1. Ga dangling bond back-bonded to three N atoms near the interface of SiO2 on the polar faces of Al0.25Ga0.75N, 0.6 Å into the Al0.25Ga0.75N from interface 1, the metal face, (0001), of Al0.25Ga0.75N against SiO2, total charge 0, reaction: among the atoms of Ga-H + HF, a step that breaks Ga-H and F-H and forms Al-F and H-H: r2SCAN+rVV10 (remark: one path at one site in one model; an end point may not be fully relaxed; the path dips below its start; not checked against measurements) relative energy of the initial configuration (zero: neutral passivated defect alone + gaseous HF) -0.85 eV
2. α-cristobalite SiO2(101) with 4.9 single silanols per nm², reaction O-SiH2(NEt2)* + O3 → O-SiH(NEt2)(OOOH)* (oxidant's insertion; following O-H* + SiH2(NEt2)2 → O-SiH2(NEt2)* + HNEt2; the grafted Si is bonded to one O of the surface), 1.63 nm² cell: ωB97M-V//r2SCAN+rVV10 (remark: not checked against measurements) adsorption energy before reaction, E(adsorbed) − E(separated) -0.02 eV, ΔE_rxn from the separated reactants to the product -3.92 eV, reaction energy at the most stable site found, from separated reactants to product -4.23 eV